DFT results

| crystal | space group | functional | nearest-neighbour P-P distance [Å] | minimum P-W distance [Å] | nearest-neighbour W-W distance [Å] |
|---|---|---|---|---|---|
| MnP-type tungsten monophosphide | Pnma | rev-vdW-DF2 | 2.814 | 2.471 | 2.859 |